First-principles data

Compound, Space group, System, Method, Remark, Result, experiment
BrClH4NiO2, "Cm, #8", -, DFT (PBE), -, density 2.821 g/cm³; mean distance to the nearest neighbour 1.419 Å; lattice constant a 8.075 Å; lattice constant b 8.676 Å; lattice constant c 3.631 Å; β of the conventional cell 103.5 °, -
tellurium dioxide, "P4_2/mnm, #136", -, DFT (PBEsol), doubtful, density 6.141 g/cm³, TeO2 (P41212): density 5.9 g/cm³
face-centered tetragonal indium, -, -, DFT (r2SCAN), -, density 7.155 g/cm³; mean distance to the nearest neighbour 3.266 Å; lattice constant a 3.892 Å; lattice constant c 3.518 Å; mean distance from the In site to its 14 nearest neighbours 3.481 Å, "density 7.3 g/cm³ (face-centred tetragonal, 293.2 K), a = 3.253, c = 4.947 Å (In type, tI2, 298 K)"
Co2NiSn intermetallic, "F-43m, #216", -, DFT (PBEsol), -, density 9.747 g/cm³; mean distance to the nearest neighbour 2.537 Å; lattice constant a 5.860 Å; mean distance from the Co site to its 8 nearest neighbours 2.537 Å, -
tungsten carbide, "P6_3mc, #186", -, DFT (PBEsol), -, density 13.12 g/cm³; mean distance to the nearest neighbour 1.974 Å; lattice constant a 3.093 Å; lattice constant c 5.982 Å; mean distance from the W site to its 4 nearest neighbours 2.035 Å, WC (P-6m2): density 15.77 g/cm³ (X-ray)
Hg5SSe3Te, Imm2, -, DFT (r2SCAN), -, density 7.759 g/cm³; mean distance to the nearest neighbour 2.670 Å; lattice constant a 4.408 Å; lattice constant b 4.408 Å; lattice constant c 30.83 Å; mean distance from the Hg site to its 4 nearest neighbours 2.691 Å, -
FeSi-type RuSi, P213, -0.75% biaxial strain in the (001) plane, DFT (PBE), -, density 8.108 g/cm³; mean distance to the nearest neighbour 2.398 Å; shortest distance from Ru to its first shell of neighbours 2.398 Å; longest distance from Ru to its first shell of neighbours 2.903 Å; strain normal to the (001) plane 0.883 %, "unstrained RuSi (cubic, T^4, P213): density 8.3 g/cm³"
lead tin oxide (Pb3SnO4), "I4mm, #107", -, rev-vdW-DF2, -, density 8.412 g/cm³; mean distance to the nearest neighbour 2.267 Å; lattice constant a 5.625 Å; lattice constant c 20.07 Å, -
nickel aluminum arsenide (Ni2AlAs), "Pmn2_1, #31", -, DFT (PBE), -, density 6.717 g/cm³; mean distance to the nearest neighbour 2.371 Å; lattice constant a 3.532 Å; lattice constant b 5.381 Å; lattice constant c 5.704 Å; mean distance from the Al site to its 8 nearest neighbours 2.552 Å, -
Mg2AgCd intermetallic, "Fm-3m, #225", -, DFT (PBEsol), -, density 5.925 g/cm³; mean distance to the nearest neighbour 2.903 Å; lattice constant a 6.705 Å; mean distance from the Ag site to its 8 nearest neighbours 2.903 Å, -
Hf4O16Si2TiW, "P-4m2, #115", -, DFT (LDA), -, density 7.721 g/cm³; mean distance to the nearest neighbour 1.790 Å; lattice constant a 6.596 Å; lattice constant c 6.218 Å; mean distance from the W site to its 4 nearest neighbours 1.850 Å, -
Ruddlesden-Popper O4Sr2Zr, "I4/mmm, #139", -, DFT (PBEsol), -, density 5.130 g/cm³; mean distance to the nearest neighbour 2.160 Å; lattice constant a 4.108 Å; lattice constant c 12.68 Å; mean distance from the Zr site to its 6 nearest neighbours 2.069 Å, -
rhenium ditelluride, "Pa-3, #205", -, rev-vdW-DF2, -, density 10.49 g/cm³; mean distance to the nearest neighbour 2.694 Å; lattice constant a 6.537 Å; shortest distance from Re to another atom 2.694 Å, "ReTe2 (orthorhombic, Pbca): density 9.712 g/cm³ (calculated from lattice constants)"
Re3Ir5, Pmm2, -, DFT (PBEsol), -, density 22.22 g/cm³; mean distance to the nearest neighbour 2.684 Å; lattice constant a 2.734 Å; lattice constant b 4.356 Å; lattice constant c 9.535 Å; mean distance from the Ir site to its 12 nearest neighbours 2.719 Å, -
MnFeF4, Cmmm, -, DFT (PBEsol), -, density 4.185 g/cm³; mean distance to the nearest neighbour 2.033 Å; lattice constant a 6.739 Å; lattice constant b 6.772 Å; lattice constant c 3.248 Å; mean distance from the Fe site to its 6 nearest neighbours 2.068 Å, -
Na2KScF6, Fm-3m, -, DFT (PBEsol), -, density 2.324 g/cm³; mean distance to the nearest neighbour 2.272 Å; lattice constant a 8.868 Å; mean distance from the K site to its 6 nearest neighbours 2.435 Å, -
NiAg intermetallic, "R-3m, #166", -, DFT (PBEsol), -, density 10.22 g/cm³; mean distance to the nearest neighbour 2.660 Å; lattice constant a 2.690 Å; lattice constant c 12.96 Å; shortest distance from Ag to another atom 2.660 Å, -
CaClMoSe2, "I-4m2, #119", -, DFT (LDA), -, density 4.376 g/cm³; mean distance to the nearest neighbour 2.518 Å; lattice constant a 3.870 Å; lattice constant c 16.69 Å; mean distance from the Se site to its 2 nearest neighbours 2.371 Å, -
PdSi, Pmmn, -, DFT (LDA), -, density 8.155 g/cm³; mean distance to the nearest neighbour 2.479 Å; lattice constant a 2.894 Å; lattice constant b 4.505 Å; lattice constant c 4.201 Å; mean distance from the Pd site to its 7 nearest neighbours 2.580 Å, "PdSi (MnP type, Pnma): density 7.76 g/cm³"
copper tungsten oxide (Cu4WO4), "I4/mmm, #139", -, DFT (LDA), -, density 8.999 g/cm³; mean distance to the nearest neighbour 2.000 Å; lattice constant a 6.660 Å; lattice constant c 4.177 Å; mean distance from the Cu site to its 6 nearest neighbours 2.230 Å, -
tungsten niobium rhenium sulfide (WNb2ReS8), "P-6m2, #187", -, PBE+D3(BJ), -, density 6.317 g/cm³; mean distance to the nearest neighbour 2.428 Å; lattice constant a 3.237 Å; lattice constant c 23.54 Å; mean distance from the Nb site to its 6 nearest neighbours 2.450 Å, -
Au2CNa4S, "Amm2, #38", -, DFT (PBEsol), -, density 5.690 g/cm³; mean distance to the nearest neighbour 2.439 Å; lattice constant a 5.756 Å; lattice constant b 8.439 Å; lattice constant c 6.369 Å; mean distance from the S site to its 6 nearest neighbours 2.684 Å, -
α-manganese(III) oxide, "Ia-3, #206", under uniaxial strain of +1.5% in the [001] direction, DFT (PBEsol), -, density 5.053 g/cm³; mean distance to the nearest neighbour 1.918 Å; shortest distance from Mn to its first shell of neighbours 1.911 Å; longest distance from Mn to its first shell of neighbours 2.238 Å; mean transverse strain -0.512 %, "unstrained Mn2O3 (α, Ia-3): density 4.89 g/cm³ (298 K)"
silica, "C2/m, #12", -, DFT (PBEsol), -, density 3.656 g/cm³; mean distance to the nearest neighbour 1.689 Å; lattice constant a 10.60 Å; lattice constant b 3.464 Å; lattice constant c 6.173 Å; β of the conventional cell 105.5 °, SiO2 (phase not stated): density 2.65 g/cm³ (crystalline)